[GGA-PBEsol] WTe2, 2D slab: work function = 4.46 eV
[GGA-PBE] TaInPBr, 2D slab, constrained to the TaInPI lattice (remark: doubtful): work function = 3.71 eV